DFT results

| Compound | Symmetry | System | Method | Remark | A(¹¹B) principal value (smallest in magnitude) [MHz] | Middle ¹¹B hyperfine tensor eigenvalue (ordered by magnitude) [MHz] | ¹¹B principal hyperfine component Azz (largest in magnitude) [MHz] | Core-polarization contribution to the ¹¹B isotropic hyperfine coupling constant [MHz] |
|---|---|---|---|---|---|---|---|---|
| h-BN | P63/mmc | C on B's site next to C on N's site, at the measured lattice, charge -1, spin 1/2, about C2v symmetry, nucleus: B with 2 N at 1.46 to 1.47 Å and 1 C at 1.48 Å, 2.51 Å from the atom with the most spin, mean of 2 alike | HSE06 | in a test radical the isotropic part was over 25% off the all-electron value | 0.72 | 1.84 | 14.6 | -6.86 |